Computed values

Compound & System & Functional & Ionization potential [eV] & observed \\
\hline
(10-10)-oriented 2H-ZnSe surface & thickness t = 7.0 Å & DFT-LDA & 5.93 & ZnSe (F-43m): ionisation energy 6.76 eV \\